Computed values

With DFT-r2SCAN, we obtain for TiPdAuAl (F-43m) an elastic constant (C11) of 172 GPa, an elastic constant (C12) of 161 GPa and an elastic constant (C44) of 64.5 GPa.